DFT results

Y2Au3Al5 in Cmc21
functional: DFT (r2SCAN)
resistivity times mean free path along worst axis: 124 ×10⁻¹⁶ Ω m²

MoMnCo6 in Pmm2
functional: DFT (r2SCAN)
resistivity times mean free path along worst axis: 31.6 ×10⁻¹⁶ Ω m²

Au2PtPd in R3m
functional: DFT (r2SCAN)
resistivity times mean free path along worst axis: 16.4 ×10⁻¹⁶ Ω m²

Mg8Sc in I4/mmm
functional: DFT (r2SCAN)
resistivity times mean free path along worst axis: 17.0 ×10⁻¹⁶ Ω m²

CuZn5 in Cm
functional: DFT (r2SCAN)
resistivity times mean free path along worst axis: 11.1 ×10⁻¹⁶ Ω m²

Pt2IrRh in R3m
functional: DFT (r2SCAN)
resistivity times mean free path along worst axis: 6.14 ×10⁻¹⁶ Ω m²

Pt3VCa2Si4 in P-4m2
functional: DFT (r2SCAN)
resistivity times mean free path along worst axis: 70.6 ×10⁻¹⁶ Ω m²

Sc2MoAg in P4/mmm
functional: DFT (r2SCAN)
resistivity times mean free path along worst axis: 12.3 ×10⁻¹⁶ Ω m²

ordered Ta0.5Nb0.5Te2 in P1
functional: r2SCAN+rVV10
resistivity times mean free path along worst axis: 95.1 ×10⁻¹⁶ Ω m²

PtRhMo in Imm2
functional: DFT (r2SCAN)
resistivity times mean free path along worst axis: 17.4 ×10⁻¹⁶ Ω m²

NiErB4 in I4/mmm
functional: DFT (r2SCAN)
resistivity times mean free path along worst axis: 22.9 ×10⁻¹⁶ Ω m²

SrY2S3 in Immm
functional: DFT (r2SCAN)
resistivity times mean free path along worst axis: 20.1 ×10⁻¹⁶ Ω m²

Mg4RhPd3 in R-3m
functional: DFT (r2SCAN)
resistivity times mean free path along worst axis: 17.3 ×10⁻¹⁶ Ω m²

PdIrRh6 in C2/m
functional: DFT (r2SCAN)
resistivity times mean free path along worst axis: 5.93 ×10⁻¹⁶ Ω m²

Cu4Y3Ge2 in P-62m
functional: DFT (r2SCAN)
resistivity times mean free path along worst axis: 21.2 ×10⁻¹⁶ Ω m²

ZrTa2C2 in Immm
functional: DFT (r2SCAN)
resistivity times mean free path along worst axis: 27.5 ×10⁻¹⁶ Ω m²

In6Pd5La7Ge3 in P-6
functional: DFT (r2SCAN)
resistivity times mean free path along worst axis: 84.4 ×10⁻¹⁶ Ω m²

ordered La5Sn1.5Ge1.5 in P-62m
functional: DFT (r2SCAN)
resistivity times mean free path along worst axis: 50.2 ×10⁻¹⁶ Ω m²
spin polarisation of current: 15 %

InPtLa3 in P2_1/m
functional: DFT (r2SCAN)
resistivity times mean free path along worst axis: 30.9 ×10⁻¹⁶ Ω m²
spin polarisation of current: 8 %

Al6PtLa in P4/mmm
functional: DFT (r2SCAN)
resistivity times mean free path along worst axis: 27.7 ×10⁻¹⁶ Ω m²

BiAu3Mg4 in R-3m
functional: DFT (r2SCAN)
resistivity times mean free path along worst axis: 14.4 ×10⁻¹⁶ Ω m²

CaPdSn2 in Cmcm
functional: DFT (r2SCAN)
resistivity times mean free path along worst axis: 19.9 ×10⁻¹⁶ Ω m²

RhCo5Zr6 in Cmmm
functional: DFT (r2SCAN)
resistivity times mean free path along worst axis: 15.5 ×10⁻¹⁶ Ω m²
spin polarisation of current: 22 %

CuPt4Ca2Sb3 in P-4m2
functional: DFT (r2SCAN)
resistivity times mean free path along worst axis: 28.5 ×10⁻¹⁶ Ω m²